Simulation summary

Hf₃Mg₂O₈ (space group P4₃32) was studied in r2SCAN0, where its static relative permittivity equals 10.4.

chalcopyrite As₂BeSi was studied in r²SCAN, where its static relative permittivity equals 10.6.

Al₉C₁₀Mg₅Y (space group P1) was studied in r2SCANh, where its static relative permittivity equals 22.3.

BaO₄Ru (space group P2₁/c) was studied in r2SCAN, with HSE06's ε∞, where its static relative permittivity equals 12.8.

Ti2V3O10 (space group Pmn21) was studied in HSEsol, where its static relative permittivity equals 89.8.

Within r2SCANh, NSi (space group Pbca) is found to have a static relative permittivity of 8.1.

CoNaO₆SmTa (space group Pmn2₁) was studied in r²SCAN, where its static relative permittivity equals 28.1.

scheelite-type DyNbO₄ was studied in r²SCAN, where its static relative permittivity equals 18.6. Experimentally, DyNbO4 (C2/c) has a static permittivity of 17.8 (ceramic, microwave frequency (GHz)).

Within r²SCAN, AlB3O6 (space group Pnma) is found to have a static relative permittivity of 5.3.

Within r2SCANh, Bi8Zr3Ti5O28 (space group P1) is found to have a static relative permittivity of 53.2.

Li₅S₅U (space group C2/m) was studied in r2SCAN, with HSE06's ε∞, where its static relative permittivity equals 16.7.

B₂LuO₆Y (space group C2/m) was studied in r2SCAN0, where its static relative permittivity equals 10.9.